Simulation summary

With MS0, we obtain for Sc2ZnSb4 in P-4m2 a theoretical band gap of 0.0 eV.